First-principles data

elpasolite-type Cs$_{2}$AgInF$_{6}$, +3% [001] uniaxial strain by DFT-PBEsol (remark: doubtful) → hole effective mass (harmonic mean over directions) 1.777 mₑ
CdZnO$_{2}$ (P-4m2) by PET-OMat-S (machine-learned potential) → atomic volume 14.5 Å^3/atom
InSe, 2D slab, biaxially strained in plane by -2% by DFT-PBE → energy relative to the unstrained structure 6.023 meV per atom, mean in-plane 2D stress (positive = tensile) -1.371 N/m
HfMoC2 (P4/mmm) by DFT-PBEsol → ρ 11.19 g/cm³, mean nearest-neighbour distance 2.215 Å, a-axis length 3.162 Å, c-axis lattice parameter 4.430 Å, mean distance d$_{avg}$ of the 6 nearest atoms from the Mo site 2.229 Å